reaction Ni(CH3C(CH2)CH3)(tmeda)Cl* → Ni(tmeda)Cl* + CH3C(CH2)CH3* on Al/Ni-terminated NiAl(110), tmeda: tetramethylethylenediamine by optB88-vdW//rev-vdW-DF2 (remark: this method puts whole depositions too far uphill) => reaction energy E_rxn, non-interacting separate adsorbates -1.04 eV
W(CH2)(CH3)* fragmentation step giving W(CH3)* + CH2* on an W(110) slab by rev-vdW-DF2 (remark: this method puts whole depositions too far uphill) => reaction energy E_rxn, non-interacting separate adsorbates 0.05 eV
the reaction NH* + O* → OH* + N* on Mo/N-terminated β-Mo2N(001) by optB88-vdW//rev-vdW-DF2 (remark: not checked against measurements) => reaction energy E_rxn, non-interacting separate adsorbates 0.32 eV
elementary step CH3CH2CH2* → CH3CH2CH* + H* on the Al-terminated (110) surface of γ-TiAl by rev-vdW-DF2 (remark: not checked against measurements) => reaction energy E_rxn, non-interacting separate adsorbates -0.58 eV
the reaction Ti(CH3)(Cp)* → Ti(CH3)* + (Cp)* on Si-terminated C54-TiSi2(111) by rev-vdW-DF2 (remark: this method puts whole depositions too far uphill; the surface itself rearranges) => reaction energy E_rxn, non-interacting separate adsorbates 0.67 eV
Ge(111)-2×2 adatom surface, otherwise clean, reaction Cl* + H* → HCl(g) (recombinative desorption) at an adatom and the nearest rest atom (Ge-Cl and Ge-H), 1.66 nm² surface cell by r2SCAN+rVV10 (remark: not checked against measurements) => overall reaction energy, products separated 1.46 eV, energy of reaction to the adsorbed products (desorption not included) 1.16 eV, desorption energy of the volatile product 0.30 eV
H atom transfer from adsorbed AlHBr to the Al-terminated Al3Ti(110) surface, leaving AlBr* by rev-vdW-DF2 (remark: this method puts whole depositions too far uphill) => reaction energy E_rxn, non-interacting separate adsorbates 0.05 eV
RuAl(110) with 9.0 F per nm² on the terrace, etch step *AlF2 + *F → AlF3(g) (the Al is an adatom, and takes F from the terrace), 1.00 nm² surface cell by r2SCAN+rVV10 (remark: not checked against measurements; its electronic state is in doubt; other bonds change too; r2SCAN+rVV10's magnetism here may be an artefact) => ΔE_rxn including desorption of the products 1.20 eV, ΔE_rxn before desorption of the products -0.74 eV
the reaction Al(CH3)3Cl* + RuCl3* → Al(CH3)2Cl* + Ru(CH3)Cl3* on Ru(0001) by rev-vdW-DF2 (remark: this method puts whole depositions too far uphill; a bond is so stretched that an adsorbate may be little more than its pieces) => reaction energy E_rxn, non-interacting separate adsorbates 0.07 eV
the reaction CH2CH2CH2C* → CHCH2CH2C* + H* on Ir(211) by RPBE//rev-vdW-DF2 (remark: not checked against measurements) => reaction energy E_rxn, non-interacting separate adsorbates -0.18 eV
amorphous SiO2 with 4.1 OH per nm², reaction O-H* + IiPr → O* and (IiPr·H)* (IiPr = 1,3-diisopropylimidazol-2-ylidene), 1.45 nm² cell by r2SCAN+rVV10 (remark: not checked against measurements; one patch of a glass that a learned potential made; the reference surface relaxed to a lower form; the slab has a lower form) => E(adsorbed products) − E(separated reactants) -2.43 eV
cleavage of hydrogen from surface-bound CH3CHCHC, with CH3CCHC and H both staying adsorbed, on θ-CuAl2(001) terminated by aluminum by optB88-vdW//rev-vdW-DF2 (remark: not checked against measurements; the surface itself rearranges) => reaction energy E_rxn, non-interacting separate adsorbates 0.40 eV
the reaction Ti(N(CH3)2)3(NH2)(Cp)* → Ti(N(CH3)2)3Cp(NH)* + H* on N/Ti-terminated TiN(100) by rev-vdW-DF2 (remark: this method puts whole depositions too far uphill) => reaction energy E_rxn, non-interacting separate adsorbates 0.54 eV
amorphous SiCN:H dielectric whose H atomic fraction is 39% (represented by Si36N22C28H54), reaction Si-C + NH3 → Si-NH2 + H-C of one molecule with one Si-C bond, single representative site, bond length 1.85 Å, nearest neighbors 1 H, 1 N and 2 C for the attacked Si and 1 H and 3 Si for the leaving C, whose other bonds lie at 106°, 110° and 116° to the breaking bond by PBE0-D3(BJ) on r2SCAN+rVV10 geometries (remark: the same calculation in r2SCAN+rVV10 missed its lab check on reaction energies; the glass is a bond-switching model) => overall reaction energy from the free gas molecule and guest-free glass to the product (negative if downhill) 1.07 eV
(001)-oriented SnF4 surface, ligand transfer F* + Si(CH3)4 → CH3* + SiF(CH3)3, which hands CH3 to a top Sn atom (originally bonded to 6 F), 1.65 nm² surface cell by ωB97M-V//r2SCAN+rVV10 (remark: not checked against measurements) => reaction energy from the separated reactants to the separated products -1.61 eV
amorphous MoO3 with 4.1 OH per nm² (a model of molybdenum's native oxide), reaction O-H* + MoO2Cl2 → O-MoOCl2(OH)*, 1.46 nm² cell by r2SCAN+rVV10 (remark: not checked against measurements; one patch of a glass that a learned potential made) => reaction energy to the adsorbed products relative to the separated reactants (annealed surface) -0.45 eV